First-principles data

crystal  symmetry  system  method  remark  result
cubic PdNiCa2  Fm-3m, #225  -  HSEsol  -  bulk modulus 57 GPa
rhombohedral Co3Sr2Ge  R-3m, #166  -  MACE-MPA-0 (machine-learned potential)  without LO-TO splitting  highest optical phonon frequency at Γ 166 cm^-1
cubic Al7Co  Fm-3m, #225  on the lattice of CoPd7  HSE06  doubtful; without LO-TO splitting  highest optical phonon frequency at Γ 388 cm^-1
orthorhombic NiY2Ge  Amm2, #38  -  PBEsol  without LO-TO splitting  highest optical phonon frequency at Γ 212 cm^-1
trigonal B2Al4P5As  P3m1, #156  -  HSE06  -  lowest zone-center optical phonon frequency (negative if imaginary) 62.09 cm^-1
tetragonal VTa5  P4/mmm, #123  +1.5% uniaxial strain along [110]  HSE06  without LO-TO splitting  highest optical phonon frequency at Γ 215 cm^-1
KIrS2  R3m  +1.5% uniaxial strain along [0001]  GW (G₀W₀@HSE06)  -  calculated band gap 2.5 eV
trigonal PdIrBaO6  P312, #149  -  LAK  -  highest spin moment of any atom 1.589 μ_B